First-principles data

Q: What does DFT-PBEsol give for HfZr2Rh (space group P4/mmm)?
A: The C13 is 103.5 GPa, the C33 is 168.3 GPa, the C44 is 63.20 GPa, the Hill-averaged Poisson ratio is 0.333, the polycrystalline longitudinal elastic wave velocity v<sub>l</sub> is 4.465 km s⁻¹ and the transverse sound velocity v<sub>t</sub> of the polycrystalline aggregate is 2.232 km s⁻¹.

Q: What does DFT-PBEsol give for LiTlS (space group P3m1)?
A: The C13 is 11.59 GPa, the C33 is 16.45 GPa, the C44 is 5.10 GPa, the Hill-averaged Poisson ratio is 0.313, the polycrystalline longitudinal elastic wave velocity v<sub>l</sub> is 2.180 km s⁻¹ and the transverse sound velocity v<sub>t</sub> of the polycrystalline aggregate is 1.138 km s⁻¹.

Q: What does DFT-PBEsol give for Cs5AuCl4 (space group I4/mmm)?
A: The C13 is 4.42 GPa, the C33 is 31.94 GPa, the C44 is 3.48 GPa, the Hill-averaged Poisson ratio is 0.302, the polycrystalline longitudinal elastic wave velocity v<sub>l</sub> is 2.338 km s⁻¹ and the transverse sound velocity v<sub>t</sub> of the polycrystalline aggregate is 1.246 km s⁻¹.

Q: What does DFT-PBEsol give for Ta<sub>2</sub>Fe<sub>3</sub>Ni (space group R-3m)?
A: The C13 is 149.0 GPa, the C33 is 414.8 GPa, the C44 is 118.3 GPa, the largest local spin magnetic moment μ<sub>spin</sub> is 1.205 μ_B, the Hill-averaged Poisson ratio is 0.280 and the polycrystalline longitudinal elastic wave velocity v<sub>l</sub> is 5.721 km s⁻¹.

Task: estimate the rVV10 result for ZrMo3S5Te3 (space group P3m1).
Answer: C13 16.03 GPa, C33 59.86 GPa, C44 11.58 GPa, largest local spin magnetic moment μ<sub>spin</sub> 0.199 μ_B and Hill-averaged Poisson ratio 0.326

Task: estimate the DFT-PBEsol result for Ca2HgO3 (space group R-3m).
Answer: C13 60.67 GPa, C33 245.2 GPa, C44 3.85 GPa and Hill-averaged Poisson ratio 0.397

Task: estimate the DFT-PBEsol result for ZrInSeS (space group R3m).
Answer: C13 16.62 GPa, C33 67.66 GPa, C44 14.64 GPa, Hill-averaged Poisson ratio 0.268, polycrystalline longitudinal elastic wave velocity v<sub>l</sub> 3.583 km s⁻¹ and transverse sound velocity v<sub>t</sub> of the polycrystalline aggregate 2.017 km s⁻¹

Q: What does DFT-PBEsol give for GeSi<sub>9</sub> (space group R3m)?
A: The C13 is 42.60 GPa, the C33 is 188.1 GPa, the C44 is 54.95 GPa, the Hill-averaged Poisson ratio is 0.228, the calculated Vickers hardness (empirical relation) is 9.159 GPa and the polycrystalline longitudinal elastic wave velocity v<sub>l</sub> is 8.039 km s⁻¹.